Simulation summary

## PbNbNBr4 (space group C2)
r²SCAN+rVV10 results
calculated density: 5.65 g/cm3
energy relative to competing phases: 161 meV/atom
E_coh per atom: 3.84 eV per atom